DFT results

DFT-PBEsol run on ordered MgS0.25Te0.75 [Cm, #8], +1% (001) biaxial strain finished: static dielectric constant = 8